Simulation summary

Task: estimate the r2SCAN+rVV10 result for SiH4 bound to hydroxylated bixbyite-phase Y2O3(111), areal density of bridging OH 3.1/nm² (molecularly adsorbed at 0.52 per nm²).
Answer: shortest bond from adsorbate H to surface Y 2.38 angstrom, shortest bond from adsorbate Si to surface O 1.78 angstrom and largest Δd(Si-H) on adsorption 0.075 angstrom